{"compound": "Co on an Al site at the Al-terminated θ-CuAl2(001)/Ta-terminated WC-type TaN(0001) coincidence interface", "system": "solute on an Al site, 3.6 Å from the interface, 1.08 nm²/solute, 3:15 matched surface cells, rotated 15°, TaN strained by 0.1%/-3.7%", "method": "DFT (r2SCAN)", "remark": "not checked against measurements; an idealized interface, with no sites tried inside the TaN; a lower, rearranged form isn't counted", "E_seg vs. substitutional solute in bulk CuAl2 (E_seg < 0: segregation favored) [eV]": -0.57}
{"compound": "Co substituting for Al at the coincidence interface of Al-terminated θ-CuAl2(001) with Ti(0001)", "system": "1.08 nm² of interface per solute atom, supercell with 3:15 surface cells, rotation angle 15°, in-plane strains in Ti of 0.1% and -3.6%", "method": "DFT (PBEsol)", "remark": "not checked against measurements; an idealized interface, with no sites tried inside the Ti; the partner has distorted; may depend strongly on the coverage; the interface was relaxed in a higher electronic state", "segregation energy at the most stable site, relative to a substitutional site in bulk CuAl2 (negative = favorable segregation) [eV]": -0.99}
{"compound": "nickel substituting for copper at the coincidence interface between Al-terminated θ-CuAl2(001) and O-terminated α-quartz SiO2(0001)", "system": "1.08 nm² of interface per solute atom, surface cell ratio 3:5, relative rotation 15°, residual SiO2 strain 3.5% / -0.4%", "method": "DFT (PBEsol)", "remark": "not checked against measurements; an idealized interface, with no sites tried inside the SiO2; the partner has distorted", "segregation energy at the most stable site, relative to a substitutional site in bulk CuAl2 (negative = favorable segregation) [eV]": -0.26}